Computed values

ZnPb₃Se₄ (R3̄m, #166) by PET-OMAD-S (machine-learned potential) -> bulk modulus K 53 GPa
HfTi2Cr2N5 (R3m) by GGA-PBEsol -> mean atomic volume 9.4 A^3/atom
La2FeHgO6 (R-3) by MGGAC -> calculated band-gap energy 0.00 eV
V₂U (Fd3̄m, #227), uniaxial [001] strain of +4.5% by PBEsol+SOC -> mean atomic volume 15.9 A^3/atom
OsLiCl₆ (R3̄m, #166), under 1 GPa pressure by AM05 -> largest single-site spin moment (m_max) 1.766 Bohr magnetons
ordered Mg₁.₅Zn₀.₅SnO₃ (P4mm, #99), under 6 GPa pressure by LDA -> electron effective mass m* 0.28 m_0
CuRu₄ (Immm, #71), ε_biax = +2.4% in the (001) plane by r²SCAN -> calculated band-gap energy 0.00 eV
RhAuO₂ (R3̄m, #166), shear strain of +5.4% between the [11̄00] and [0001] directions by r²SCAN (remark: doubtful) -> electron effective mass m* 0.53 m_0